Calculated properties

Task: estimate the transition-state theory on optB88-vdW//r2SCAN+rVV10 result for the reaction AlMe2(OiPr) → AlC4H10O* + CH3* (AlMe2(OiPr) = isopropoxodimethylaluminium) at a full inhibitor layer of bis(dimethylamino)dimethylsilane (bound by SiMe2(NMe2)2 → SiC4H12N* + C2H6N*; 1.3 per nm²), less one molecule per cell, on W(110) (clean surface) (A = 1.48 nm², P = 10 Pa) (remark: not checked against measurements; the product can fall back, so it assumes a further step that takes 1 s; with estimated vibrations).
Answer: log10 of the net rate per site in s⁻¹ at 150 °C, ignoring competing reactions 2.2, log10 of the net rate per site in s⁻¹ at 250 °C, ignoring competing reactions 1.7 and log10 of the net rate per site in s⁻¹ at 350 °C, ignoring competing reactions 1.5

Task: estimate the transition-state theory on rev-vdW-DF2//r2SCAN+rVV10 result for the reaction [C5H9O2]* + Ru(EtCp)2 → EtCp* + [C5H9O2]Ru(EtCp) (Ru(EtCp)2 = bis(ethylcyclopentadienyl)ruthenium) at a full inhibitor layer of pivalic acid (bound by tBuCOOH + OH* → C5H9O2* + H2O; 2.8 per nm²), less one molecule per cell, on amorphous SiO2 with 4.1 OH per nm² (1.45 nm² cell, gas at 10 Pa) (remark: not checked against measurements; from a constrained structure, not a true saddle; one patch of a glass that a learned potential made; the final products' energy is unknown; the slab has a lower form; with estimated vibrations).
Answer: log10 of the net rate per site in s⁻¹ at 150 °C, ignoring competing reactions -55.1, log10 of the net rate per site in s⁻¹ at 250 °C, ignoring competing reactions -45.3 and log10 of the net rate per site in s⁻¹ at 350 °C, ignoring competing reactions -38.5

Task: estimate the transition-state theory on optB88-vdW//r2SCAN+rVV10 result for the reaction MoO2Cl2 → MoO2Cl* + Cl* at a full inhibitor layer of hexanethiol (bound by HexSH → C6H13* + S* + ½ H2; 2.6 per nm²), less one molecule per cell, on Mo(110) (clean surface) (A = 1.54 nm², P = 10 Pa) (remark: not checked against measurements; an upper limit; with estimated vibrations).
Answer: log10 of the net rate per site in s⁻¹ at 250 °C, ignoring competing reactions 4.2, log10 of the net rate per site in s⁻¹ at 400 °C, ignoring competing reactions 4.2 and log10 of the net rate per site in s⁻¹ at 550 °C, ignoring competing reactions 4.1

Task: estimate the transition-state theory on rev-vdW-DF2//r2SCAN+rVV10 result for the reaction [C2H3O2]* + MoCl5 → Cl* + [C2H3O2]MoCl4 at a full inhibitor layer of acetic acid (bound by AcOH + NH2* → C2H3O2* + NH3; 4.3 per nm²), less one molecule per cell, on a-Si₃N₄ slab terminated by NH₂ (4.3 nm⁻²) and NH (4.3 nm⁻²) (A = 1.16 nm², P = 10 Pa) (remark: not checked against measurements; its edge-sharing tetrahedra may be unusually reactive; its electronic state is in doubt; one patch of a glass that a learned potential made; the slab has a lower form; with estimated vibrations).
Answer: log10 of the net rate per site in s⁻¹ at 250 °C, ignoring competing reactions -11.9, log10 of the net rate per site in s⁻¹ at 400 °C, ignoring competing reactions -9.7 and log10 of the net rate per site in s⁻¹ at 550 °C, ignoring competing reactions -8.3

Q: What does transition-state theory on r2SCAN+rVV10 give for the reaction C4H10N* + H2 → BuNH2 + H* at a full inhibitor layer of butylamine (bound by BuNH2 → C4H10N* + ½ H2; 6.1 per nm²) on Cu(111) (clean surface) (A = 1.48 nm², P = 10 Pa) (remark: this method missed its lab check on layers' densities and losses; a higher saddle may lie on the way; an unconfirmed saddle; the saddle may be that of another motion; with estimated vibrations)?
A: The log10 of the net rate per site in s⁻¹ at 150 °C, ignoring competing reactions is -6.0, the log10 of the net rate per site in s⁻¹ at 250 °C, ignoring competing reactions is -4.1, the log10 of the net rate per site in s⁻¹ at 350 °C, ignoring competing reactions is -2.8 and the log10 of the net rate per site in s⁻¹ at 450 °C, ignoring competing reactions is -1.9.

Task: estimate the transition-state theory on HSE06-D3(BJ)//r2SCAN+rVV10 result for the reaction Mo(NtBu)2(NMe2)* + H2 → MoH(NtBu)(NHtBu)(NMe2)* on O-bound bis(tert-butylimido)(dimethylamido)molybdenum fragment from the reaction of Mo(NtBu)2(NMe2)2 with surface O-H (byproduct HNMe2) on amorphous Al₂O₃ having 7.2 OH per nm² (A = 2.22 nm², P = 10 Pa) (remark: not checked against measurements; one patch of a glass that a learned potential made; the precursor's own reaction is doubtful; the product can fall back, so it assumes a further step that takes 1 s; the slab has a lower form; with estimated vibrations).
Answer: log10 of the net rate per site in s⁻¹ at 150 °C, ignoring competing reactions -17.7, log10 of the net rate per site in s⁻¹ at 250 °C, ignoring competing reactions -13.9, log10 of the net rate per site in s⁻¹ at 350 °C, ignoring competing reactions -12.6 and log10 of the net rate per site in s⁻¹ at 450 °C, ignoring competing reactions -12.5

Task: estimate the transition-state theory on HSE06-D3(BJ)//r2SCAN+rVV10 result for the reaction SiMe3(NMe2) → SiMe3* + NMe2* (with further changes of bonds; SiMe3(NMe2) = (dimethylamino)trimethylsilane) on surface-hydroxylated (1̄11)-oriented monoclinic HfO₂ carrying 2.3 terminally bound and 2.3 bridged OH per nm² (A = 1.31 nm², P = 10 Pa) (remark: r2SCAN+rVV10 missed its lab check on sticking probabilities; a lower path may exist; other bonds change too; with estimated vibrations).
Answer: log10 of the net rate per site in s⁻¹ at 150 °C, ignoring competing reactions -3.7, log10 of the net rate per site in s⁻¹ at 250 °C, ignoring competing reactions -3.5, log10 of the net rate per site in s⁻¹ at 350 °C, ignoring competing reactions -3.5 and log10 of the net rate per site in s⁻¹ at 450 °C, ignoring competing reactions -3.4

Task: estimate the transition-state theory on optB88-vdW//r2SCAN+rVV10 result for the reaction Ru(EtCp)(NC4H4) → C11H12NRu* + H* (by C-H scission; Ru(EtCp)(NC4H4) = (ethylcyclopentadienyl)(pyrrolyl)ruthenium) on bare Ru(0001) (1.01 nm² cell, gas at 10 Pa) (remark: r2SCAN+rVV10 missed its lab check on sticking probabilities; assumes that the H is carried off; crowded by its periodic images; the adsorbed molecule has a nearly broken bond; with estimated vibrations).
Answer: log10 of the net rate per site in s⁻¹ at 150 °C, ignoring competing reactions 3.5, log10 of the net rate per site in s⁻¹ at 250 °C, ignoring competing reactions 4.1, log10 of the net rate per site in s⁻¹ at 350 °C, ignoring competing reactions 4.1 and log10 of the net rate per site in s⁻¹ at 450 °C, ignoring competing reactions 4.1

Q: What does transition-state theory on r2SCAN+rVV10 give for the reaction Mo(cht)(CO)3 → C10H7MoO3* + H* (by C-H scission, on the surface's metal atoms; Mo(cht)(CO)3 = tricarbonyl(cycloheptatriene)molybdenum) at a full inhibitor layer of acetic acid (bound by AcOH → C2H3O2* + ½ H2; 5.6 per nm²), less one molecule per cell, on clean TiN (100) facet (A = 1.78 nm², P = 10 Pa) (remark: not checked against measurements; assumes that the H is carried off; with estimated vibrations)?
A: The log10 of the net rate per site in s⁻¹ at 150 °C, ignoring competing reactions is -16.4, the log10 of the net rate per site in s⁻¹ at 250 °C, ignoring competing reactions is -13.9 and the log10 of the net rate per site in s⁻¹ at 350 °C, ignoring competing reactions is -12.2.

Task: estimate the transition-state theory on HSE06-D3(BJ)//r2SCAN+rVV10 result for the reaction [C4H10O3P]H* + Hf(NMe2)4 → [C4H10O3P]Hf(NMe2)3* + HNMe2 (Hf(NMe2)4 = tetrakis(dimethylamido)hafnium) at a full inhibitor layer of butylphosphonic acid (bound by BuPO3H2 + OH* → PC4H10O3* + H2O; 3.4 per nm²) on non-crystalline TiO₂ with 4.1 surface OH groups per square nanometer (A = 1.46 nm², P = 10 Pa) (remark: not checked against measurements; from a constrained structure, not a true saddle; one patch of a glass that a learned potential made; the separated products may be too high; with estimated vibrations).
Answer: log10 of the net rate per site in s⁻¹ at 150 °C, ignoring competing reactions 4.1, log10 of the net rate per site in s⁻¹ at 250 °C, ignoring competing reactions 3.6 and log10 of the net rate per site in s⁻¹ at 350 °C, ignoring competing reactions 2.1

Q: What does transition-state theory on rev-vdW-DF2//r2SCAN+rVV10 give for the reaction Ru(EtCp)2 → C14H17Ru* + H* (by C-H scission, and then H2O leaves to the gas; Ru(EtCp)2 = bis(ethylcyclopentadienyl)ruthenium) at a full inhibitor layer of bis(dimethylamino)dimethylsilane (bound by SiMe2(NMe2)2 + H* → SiC4H12N* + C2H7N; 1.4 per nm²), less one molecule per cell, on Cu₂O(100) with 5.6 bridging OH/nm² (model of native copper oxide) (A = 1.43 nm², P = 10 Pa) (remark: not checked against measurements; with estimated vibrations)?
A: The log10 of the net rate per site in s⁻¹ at 150 °C, ignoring competing reactions is -6.3, the log10 of the net rate per site in s⁻¹ at 250 °C, ignoring competing reactions is -5.3 and the log10 of the net rate per site in s⁻¹ at 350 °C, ignoring competing reactions is -4.5.

Q: What does transition-state theory on optB88-vdW//r2SCAN+rVV10 give for the reaction HfCl4 → HfCl3* + Cl* at a full inhibitor layer of bis(dimethylamino)dimethylsilane (bound by SiMe2(NMe2)2 + H* → SiC4H12N* + C2H7N; 1.9 per nm²) on Ru(0001) surface covered by disordered RuO₂ with 3.8 OH/nm² (Ru native-oxide model) (A = 1.57 nm², P = 10 Pa) (remark: not checked against measurements; its electronic state is in doubt; one patch of a glass that a learned potential made; the product can fall back, so it assumes a further step that takes 1 s; with estimated vibrations)?
A: The log10 of the net rate per site in s⁻¹ at 150 °C, ignoring competing reactions is 3.6, the log10 of the net rate per site in s⁻¹ at 250 °C, ignoring competing reactions is 0.2 and the log10 of the net rate per site in s⁻¹ at 350 °C, ignoring competing reactions is -2.2.